DFT results

Task: estimate the r²SCAN+rVV10 result for the etch step H2O2(g) → H2O (near the surface, with no covalent bond to it) + O (on the site's own Si and its neighbour Si), with the surface's Si-Si parted (the first reaction of H2O2 near the Si-O back bond of (*O)(*Si)(*SiH)SiH; O inserted in one of its back bonds) on Si(100)-(2×1):H with one H per dimer atom (1.18 nm² cell).
Answer: zero-point vibrational energy (ZPVE) correction to the barrier height from the adsorbed state -0.06 eV, zero-point energy difference, transition state minus isolated reactants -0.01 eV, ZPE correction to the reactant adsorption energy 0.05 eV and zero-point vibrational energy (ZPVE) contribution to the reaction energy from isolated reactants to product 0.04 eV

Task: estimate the r²SCAN+rVV10 result for the reaction O-H* + B2H6 → O-B2H5* + H2 (first ligand exchange) on hydroxylated α-cristobalite SiO₂(101) with 4.9 single silanols per nm² (1.63 nm² cell) (remark: other bonds change too).
Answer: ZPE(TS) − ZPE(adsorbed state) -0.02 eV, zero-point vibrational contribution to the energy of the activated complex, relative to the separated reactants 0.02 eV and ZPE(separated products) − ZPE(separated reactants) -0.25 eV